DFT results

MoVNb2C4 (space group R3m, no. 160) was studied in PBEsol, where its enthalpy of formation equals -0.41 eV per atom.

Within HSE06, Nb2MgSi2 (space group P4/mbm, no. 127) is found to have an enthalpy of formation of -0.51 eV per atom.

SrPdIrGe2 (space group I-4m2) was studied in vdW-DF-cx (remark: doubtful: it includes the strain energy of another functional's geometry), where its enthalpy of formation equals -0.64 eV per atom.

ZrScN (space group P-6m2, no. 187) was studied in HSE06, where its enthalpy of formation equals -1.33 eV per atom.

Within BEEF-vdW, PdRuSc2 (space group P4/mmm, no. 123) is found to have an enthalpy of formation of -0.81 eV per atom.

Within r²SCAN, ZrBe5 (space group P6/mmm, no. 191) is found to have an enthalpy of formation of -0.27 eV per atom.

Within PET-MAD-S 1.6 (machine-learned potential), Cd3MgSe2Te2 (space group Amm2, no. 38) is found to have an enthalpy of formation of -0.81 eV per atom.

ScCu5 (space group F-43m) was studied in SCAN+rVV10, where its enthalpy of formation equals -0.19 eV per atom.

Ti2WCu (space group P4/mmm) was studied in PBEsol, where its enthalpy of formation equals -0.08 eV per atom.

CoSnO2 (space group P63/mmc) was studied in PBEsol, where its enthalpy of formation equals -0.94 eV per atom.

monoclinic NbAlO4 was studied in PBEsol, where its enthalpy of formation equals -2.90 eV per atom.

Hf3Ge3N8 (space group R-3m, no. 166) was studied in mBEEF, where its enthalpy of formation equals -0.76 eV per atom.